Formula & Space group & Case & Method & Remark & M$_{tot}$ per cell [μ_B] & Maximum atom-resolved spin moment [μ_B] \\
\hline
MgPb$_{3}$Sn$_{2}$S$_{6}$ & P3m1, No. 156 & $\mathrm{Cl_{S}}$ center (site 6 of 6), site fraction 1/18 & GGA-PBEsol & doubtful: the moment doesn't fit the electron count, so bands are partly filled on this k-mesh & 0.618 & 0.023 \\